Simulation summary

According to DFT (PBEsol), Cr3Zr4N7 [C2/m] (-2% uniaxial strain along [100]) has a total magnetic moment per atom of 0.50 μ_B/atom.
According to r2SCAN+D3(BJ), Al5P2As3 [R3m] has a harmonic mean of the directional hole effective masses of 0.344 m₀.
According to DFT (PBE), CoPd3Se2Te2 [P3m1] has a density of states N(E) averaged over approximately EF ± 0.2 eV of 0.728 states/eV per atom.
According to DFT (PBE), Ga4P3As [Amm2] (at 6 GPa) has a maximum first-shell bond length around arsenic of 2.399 angstrom and a volume change of -6.801 %.